When Sn2GeAs4 (space group I-4) is calculated with r2SCAN+rVV10, the magnetization M is 0.0 μ_B/atom.
When Mn2SiO5 (space group I41/a) is calculated with r2SCAN+U, the magnetization M is 0.0 μ_B/atom.
When LiNbN2 (space group R-3m) is calculated with SCAN, the magnetization M is 0.0 μ_B/atom.
When Y2FeS5 (space group P21/c) is calculated with HSE06+D3, the magnetization M is 0.0 μ_B/atom.
We ran r2SCAN on Mg3Ta2N4 (space group Pmn21) and found that its magnetization M is 0.0 μ_B/atom.
When Nb2AlC MAX phase (space group P63/mmc) is calculated with r2SCAN, the magnetization M is 0.0 μ_B/atom.
We ran r2SCAN+rVV10 on RuRhInSb4 (space group Pm) and found that its magnetization M is 0.0 μ_B/atom.
We ran r2SCAN on black dioptase (CuSiO3) and found that its magnetization M is 0.0 μ_B/atom.